According to HSE06, LiIn4AlS8 [F-43m] has a computed Eg (direct) of 2.15 eV.